Simulation summary

At the r2SCAN+rVV10 level, the reaction C-H* + RuO4 → C-(RuO4·H)* at a full inhibitor layer of bis(dimethylamino)dimethylsilane (bound by SiMe2(NMe2)2 + H* → SiC4H12N* + C2H7N; 0.7 per nm²) on methylated amorphous SiO2 with 2.8 Si-CH3/nm² and 1.4 OH/nm² (model of SiOCH) (1.45 nm² surface unit cell) (remark: one patch of a glass that a learned potential made; the slab may have a lower form) shows a reacting H···O separation at the transition state of 1.16 Å, a reacting O···C separation at the transition state of 2.21 Å and a reacting C···H separation at the transition state of 1.42 Å.